1. bare (110)-oriented molybdenum surface, ordered monolayer of the sulfonic acid C4H10O3S (R-SO3H → RSO3* + ½ H2, R = butyl), 1-molecule cell, 3.58 molecules/nm²: BEEF-vdW on rev-vdW-DF2 geometries (remark: not checked against measurements) reaction energy per molecule (from the uncoated surface and the gas, negative if favourable) -2.33 eV, work function of the uncoated surface 4.79 eV
2. pristine m-ZrO2(-111), ordered monolayer of the phosphonic acid C12H27O3P (R-PO(OH)2 → RPO3H* + H*, R = dodecyl, H* on a surface anion), 1-molecule cell, 2.25 molecules/nm²: r²SCAN+rVV10 on rev-vdW-DF2 geometries (remark: not checked against measurements; protons moved, so the layer isn't quite the equation's product) reaction energy per molecule (from the uncoated surface and the gas, negative if favourable) -4.57 eV
3. pristine (101) face of TiO2 in the anatase structure, ordered monolayer of the thiol C18H38S (R-SH → RS* + H*, R = octadecyl, H* on a surface anion), 1-molecule cell, 2.58 molecules/nm²: r²SCAN+rVV10 on rev-vdW-DF2 geometries (remark: not checked against measurements; protons moved, so the layer isn't quite the equation's product) reaction energy per molecule (from the uncoated surface and the gas, negative if favourable) -2.38 eV
4. α-quartz SiO2(0001) slab with a geminal hydroxyl coverage of 9.7 OH/nm², ordered monolayer of the aminosilane C15H35NSi (O-H* + R-SiMe2(NMe2) → O-SiMe2R* + HNMe2, R = undecyl), 2-molecule cell, 3.25 molecules/nm²: BEEF-vdW on rev-vdW-DF2 geometries (remark: not checked against measurements) reaction energy per molecule (from the uncoated surface and the gas, negative if favourable) -0.52 eV
5. unfunctionalized TiN(100), ordered monolayer of the thiol C10H5F17S (R-SH → RS* + ½ H2, R = 1H,1H,2H,2H-perfluorodecyl), 2-molecule cell, 3.2 molecules/nm²: BEEF-vdW on rev-vdW-DF2 geometries (remark: not checked against measurements) reaction energy per molecule (from the uncoated surface and the gas, negative if favourable) -1.83 eV, work function of the uncoated surface 3.14 eV
6. bare (111)-oriented copper surface, ordered monolayer of the thiol C6H6S (R-SH → RS* + ½ H2, R = phenyl), 2-molecule cell, 4.55 molecules/nm²: optB88-vdW on rev-vdW-DF2 geometries (remark: not checked against measurements; without the metal adatoms that real thiolates bind) reaction energy per molecule (from the uncoated surface and the gas, negative if favourable) -1.45 eV
7. pristine m-HfO2(001), ordered monolayer of the carboxylic acid C9H18O2 (R-COOH → RCOO* + H*, R = octyl, H* on a surface anion), 2-molecule cell, 2.53 molecules/nm²: optB88-vdW on rev-vdW-DF2 geometries (remark: not checked against measurements; includes a rearrangement of the surface) reaction energy per molecule (from the uncoated surface and the gas, negative if favourable) -3.56 eV
8. pristine m-WO3(001), ordered monolayer of the thiol C11H24S (R-SH → RS* + H*, R = undecyl, H* on a surface anion), 2-molecule cell, 3.69 molecules/nm²: rev-vdW-DF2 (remark: not checked against measurements; protons moved, so the layer isn't quite the equation's product) reaction energy per molecule (from the uncoated surface and the gas, negative if favourable) -1.77 eV, reaction energy per area (from the uncoated surface and the gas, negative if favourable) -6.5 eV/nm²
9. bare W(110), ordered monolayer of the phosphonic acid C11H25O3P (R-PO(OH)2 → RPO3H* + ½ H2, R = undecyl), 4.72 molecules per nm², 1 per cell: r²SCAN+rVV10 on rev-vdW-DF2 geometries (remark: not checked against measurements) reaction energy per molecule (from the uncoated surface and the gas, negative if favourable) -3.93 eV, work function of the uncoated surface 5.02 eV
10. Si(100)-(2×1), with one H on each dimer atom, ordered monolayer of the alkyne C10H18 (Si-H* + R-C≡CH → Si-CH=CHR*, R = octyl), 3.38 molecules per nm², 2 per cell: rev-vdW-DF2 (remark: not checked against measurements) reaction energy per molecule (from the uncoated surface and the gas, negative if favourable) -2.62 eV, reaction energy per area (from the uncoated surface and the gas, negative if favourable) -8.9 eV/nm²
11. bare (111)-oriented gold surface, ordered monolayer of the carboxylic acid C9H18O2 (R-COOH → RCOO* + ½ H2, R = octyl), 2-molecule cell, 5.49 molecules/nm²: rev-vdW-DF2 (remark: not checked against measurements; without the herringbone reconstruction) reaction energy per molecule (from the uncoated surface and the gas, negative if favourable) -0.38 eV, reaction energy per area (from the uncoated surface and the gas, negative if favourable) -2.1 eV/nm², work function of the uncoated surface 5.47 eV
12. bare Ru(0001), ordered monolayer of the alkyne C20H38 (R-C≡CH → RCC* + ½ H2, R = octadecyl), 3.97 molecules per nm², 1 per cell: rev-vdW-DF2 (remark: not checked against measurements) reaction energy per molecule (from the uncoated surface and the gas, negative if favourable) -4.08 eV, reaction energy per area (from the uncoated surface and the gas, negative if favourable) -16.2 eV/nm², work function of the uncoated surface 5.39 eV
13. pristine α-Al2O3(0001), ordered monolayer of the thiol C6HF5S (R-SH → RS* + H*, R = pentafluorophenyl, H* on a surface anion), 2-molecule cell, 3.41 molecules/nm²: BEEF-vdW on rev-vdW-DF2 geometries (remark: not checked against measurements) reaction energy per molecule (from the uncoated surface and the gas, negative if favourable) -1.58 eV
14. bare (0001)-oriented cobalt surface, ordered monolayer of the thiol C4H10S (R-SH → RS* + ½ H2, R = butyl), 2-molecule cell, 5.44 molecules/nm²: rev-vdW-DF2 (remark: not checked against measurements) reaction energy per molecule (from the uncoated surface and the gas, negative if favourable) -1.97 eV, reaction energy per area (from the uncoated surface and the gas, negative if favourable) -10.7 eV/nm², work function of the uncoated surface 5.23 eV
15. unfunctionalized Cu2O(111), ordered monolayer of the sulfonic acid C4H10O3S (R-SO3H → RSO3* + H*, R = butyl, H* on a surface anion), 1-molecule cell, 3.23 molecules/nm²: BEEF-vdW on rev-vdW-DF2 geometries (remark: not checked against measurements; a non-stoichiometric surface may be more stable; includes a rearrangement of the surface) reaction energy per molecule (from the uncoated surface and the gas, negative if favourable) -2.14 eV
16. (100)-oriented germanium (2x1 reconstruction, each dimer atom passivated by one hydrogen atom), ordered monolayer of the alkyne C14H26 (Ge-H* + R-C≡CH → Ge-CH=CHR*, R = dodecyl), 1-molecule cell, 3.13 molecules/nm²: r²SCAN+rVV10 on rev-vdW-DF2 geometries (remark: not checked against measurements) reaction energy per molecule (from the uncoated surface and the gas, negative if favourable) -2.98 eV